First-principles data

With r2SCAN, we obtain for MgMn2PbTe4 (R3m) (remark: not the ground state) an average electron effective mass of 0.71 m_0.
With r2SCAN+D3(BJ), we obtain for IrRbS2 (P-3m1) an average electron effective mass of 0.45 m_0.
With PBEsol+D3(BJ), we obtain for Cl2FSn (I4/mmm) (at 4 GPa) (remark: doubtful: the gap is so narrow that the bands may be inverted) an average electron effective mass of 0.20 m_0.
Calculations on GeO6PbTe (P-6c2) with PBEsol yield an average electron effective mass of 0.40 m_0.
With HLE17, we obtain for BaS (Pm-3m) an average electron effective mass of 0.48 m_0.
Calculations on BiNaO6Sn2 (Cmm2) with PBEsol yield an average electron effective mass of 0.32 m_0.
With rev-vdW-DF2, we obtain for H4CuO2Cl2 (Pmna) (at 7.5 GPa) (remark: doubtful: the gap is so narrow that the bands may be inverted) an average electron effective mass of 1.29 m_0.
With rev-vdW-DF2, we obtain for SSeW (P3m1) (-0.75% biaxial strain in the (0001) plane) an average electron effective mass of 0.45 m_0.
With PBEsol, we obtain for H6Mg2Ru (Fm-3m) (-2% uniaxial strain along [111]) an average electron effective mass of 0.71 m_0.
Calculations on InAlWO6 (P-31c) (+1.2% biaxial strain in the (11-20) plane) with r2SCAN yield an average electron effective mass of 0.99 m_0.
Calculations on Ge4SSe2Te (Pm) (+4.5% shear strain between [010] and [100]) with rev-vdW-DF2 (remark: doubtful) yield an average electron effective mass of 0.22 m_0.
Calculations on Cl4S2Sb4SeTe (Cm) with rev-vdW-DF2 (remark: doubtful: it relaxed to a cell whose proportions differ from the given one's by over 8%) yield an average electron effective mass of 0.63 m_0.
Calculations on Mg6O8Sn (Fm-3m) (-1.5% biaxial strain in the (001) plane) with PBEsol yield an average electron effective mass of 0.34 m_0.
With mBJ, we obtain for CaGe2O6Zn (R-3) an average electron effective mass of 0.52 m_0.
Calculations on As2Cd (I4122) (-0.8% biaxial strain in the (100) plane) with PBEsol (remark: doubtful: the gap is so narrow that the bands may be inverted) yield an average electron effective mass of 0.09 m_0. Experiment gives unstrained As2Cd (I4122) an electron mass of 0.2 m_e.
With PBEsol, we obtain for GaO2SbSe (P4mm) an average electron effective mass of 0.28 m_0.
With r2SCAN+D3(BJ), we obtain for C2H12N12O4 (C2/c) (at 4 GPa) an average electron effective mass of 7.60 m_0.
With r2SCAN, we obtain for As4Co4SeTe3 (R3) (on the lattice of Ir4As4Te3Se) (remark: doubtful) an average electron effective mass of 0.61 m_0.
Calculations on HfPbS3 (R3c) (-2.4% biaxial strain in the (0001) plane) with GLLB-SC yield an average electron effective mass of 0.44 m_0.
Calculations on Al3As3In4P4 (R3m) with PBEsol yield an average electron effective mass of 0.08 m_0.
Calculations on Ba2O6TiZr (P4/mmm) with PBEsol (remark: doubtful) yield an average electron effective mass of 0.67 m_0.
With SOGGA11, we obtain for C6H2Br2N2O (P212121) (at 2 GPa) (remark: doubtful) an average electron effective mass of 4.89 m_0.
Calculations on Cu2GeSe8SiTl2 (C2) (on the lattice of Cu2In2SiGeSe8) with r2SCAN yield an average electron effective mass of 0.12 m_0.
With r2SCAN+D3(BJ), we obtain for Al2Ga6S3Se5 (P3m1) (+3% biaxial strain in the (0001) plane, other dimensions held) (remark: doubtful) an average electron effective mass of 0.62 m_0.
Calculations on Hg2MgN4W (I-42m) with PBEsol (remark: doubtful: the gap is so narrow that the bands may be inverted) yield an average electron effective mass of 0.36 m_0.
Calculations on O3SrTi (I4/m) with PBEsol yield an average electron effective mass of 1.83 m_0. Experiment gives O3SrTi (phase not stated) an electron mass of 5.1 m_e (7.5e+19 carriers per cm³, 4.2 K, density-of-states, all ellipsoids, n-type hydrogen-reduced, magnetic susceptibility).
Calculations on Cu2InO4Sc (R-3m) with r2SCAN+D3(BJ)-ATM yield an average electron effective mass of 0.64 m_0.
Calculations on Bi2CaHfO6 (R3) with r2SCAN yield an average electron effective mass of 0.87 m_0.
With PBEsol, we obtain for As3Ga7N2P2 (Cm) (remark: doubtful: the gap is so narrow that the bands may be inverted) an average electron effective mass of 0.05 m_0.
With PBEsol, we obtain for wurtzite CdTe (P63mc) an average electron effective mass of 0.06 m_0. In experiments on CdTe (zincblende, F-43m), the electron mass is 0.096 m_e (298 K).
Calculations on Ge2O7ScY (C2) with LDA yield an average electron effective mass of 0.47 m_0.
Calculations on BiInO8Sb2 (I-4) with mBJ yield an average electron effective mass of 1.51 m_0.